First-principles data

Zr<sub>3</sub>Mn<sub>2</sub> (space group I4/mmm) | DFT-r2SCAN | shear modulus: 45 GPa | Young's modulus: 116 GPa
ReTc<sub>3</sub> (space group P6<sub>3</sub>/mmc) | DFT-r2SCAN | shear modulus: 137 GPa | Young's modulus: 362 GPa
Rh2Cu (space group P-3m1) | DFT-PBE | shear modulus: 101 GPa | Young's modulus: 262 GPa
Ca<sub>2</sub>Mg(BO<sub>3</sub>)<sub>2</sub> (space group C2/m) | r2SCAN+rVV10 | shear modulus: 38 GPa | Young's modulus: 104 GPa